Formula, Symmetry, Case, Theory, Remark, Result
Fe-Ir-Rh compound FeIr2Rh, "I-4m2, tetragonal", -, HISS, -, magnetization M 1.01 μ_B/atom
LaRu2AsP, "I4mm, tetragonal", -, SCAN, -, ΔE_f -1.02 eV/atom
vanadium zinc tin carbide (V4ZnSnC2), "P-6m2, hexagonal", -, r2SCAN, -, mass density 6.780 g cm⁻³; mean distance to the closest neighbouring atom 2.213 angstrom; cell length a 2.995 angstrom; lattice parameter c 12.98 angstrom; average distance from the Zn site to its 12 nearest neighbors 2.870 angstrom
thallium cadmium zinc fluoride (Tl2CdZnF6), "P4/mmm, tetragonal", -, PBEsol, -, calculated band-gap energy 3.53 eV
La2Zn2AsSbO2, P4mm, +0.8% biaxial strain in the (001) plane, GAM, -, "strain energy E_s 0.666 meV per atom; average in-plane normal stress (+ tensile, − compressive) 0.949 GPa"
Rh-Cu-In compound Rh3Cu2In, "P4/mmm, tetragonal", -, PET-OMat-S (machine-learned potential), -, bulk elastic modulus 170 GPa
BaCaS4, P2/c, -, PBEsol, -, static relative permittivity 11.2
Ti-Ir-Rh-Cu compound TiIrRhCu, "Pmmm, orthorhombic", -, HSE06, doubtful: it includes the strain energy of another functional's geometry, ΔE_f -0.61 eV/atom